Simulation summary

Q: What does PET-MAD-S 1.6 (machine-learned potential) give for Cu2GaAlO4 (space group P-3m1) (+0.8% biaxial strain in the (0001) plane)?
A: The energy relative to the unstrained cell is 1.365 meV/atom and the mean in-plane stress, positive in tension is 2.579 GPa.